Simulation summary

formula & symmetry & system & theory & work function Φ [eV] \\
\hline
GaY6Te5 (010) & C2/m & 6.4 Å thick layer & r2SCAN & 3.0 \\
NiAs-type ScTe & P63/mmc & (11-20) surface, 14.1 Å film & PBEsol & 3.4 \\
ordered Zr0.75Ti0.25As (11-20) & P3m1 & 5.6 Å thick layer & PBEsol & 4.1 \\
Sn6Co4Ca (001) & I-42m & 4.6 Å thick layer & mBEEF & 4.7 \\